DFT results

At the PBE level, the (001) surface of C49 TiSi2 (Cmcm) (9.0 Å film) shows a density of states N(E) averaged over approximately E_F ± 0.2 eV of 0.364 states/eV per atom.
At the rev-vdW-DF2 level, a 2D sheet of PtTe (R-3m) (1-layer-thick film) shows a density of states N(E) averaged over approximately E_F ± 0.2 eV of 0.608 states/eV per atom.
According to rev-vdW-DF2, a (001)-oriented surface of MgCuAs (P4/nmm) (slab thickness = 18.7 Å) has a density of states N(E) averaged over approximately E_F ± 0.2 eV of 0.081 states/eV per atom.
According to rev-vdW-DF2, a (110) surface slab of GaP (about 10 Å thick, with antimony in place of the outermost phosphorus) (remark: doubtful) has a density of states N(E) averaged over approximately E_F ± 0.2 eV of 0.060 states/eV per atom.